Task: estimate the HSE06 hybrid DFT result for K4Ga3BC4 (space group Imm2).
Answer: heat of formation 0.52 eV/atom

Q: What does HSEsol give for Sr2CuIrIn4 (space group Amm2)?
A: The calculated band-gap energy is 0.00 eV.

Task: estimate the HSE06 hybrid DFT result for TiNiSi4 (space group P4/mmm) (remark: doubtful: it includes the strain energy of another functional's geometry).
Answer: heat of formation -0.38 eV/atom

Q: What does DFT (PBEsol) give for Pb3Zn2HgTe6 (space group C2/m) (on the lattice of Pb3Sn2HgTe6)?
A: The average nearest-neighbor distance ⟨dNN⟩ is 2.873 angstrom and the Zn-site bond length averaged over the 6 nearest neighbours is 3.159 angstrom.

Q: What does HSEsol give for TiTe4 (space group P4/mcc)?
A: The density of electronic states g(E) within roughly 0.2 eV on either side of the Fermi level is 0.146 states/eV per atom.

Task: estimate the DFT (PBEsol) result for TaHfSi (space group Fmmm).
Answer: cell volume per atom 16.8 Å3/atom

Task: estimate the r2SCAN meta-GGA result for MgLaAgAu (space group R3m).
Answer: electron-phonon resistivity at 300 K 22.1 μΩ-cm

Q: What does DFT-LDA give for calcite calcium carbonate (space group R-3c) (at 8 GPa)?
A: The calculated band-gap energy is 5.03 eV.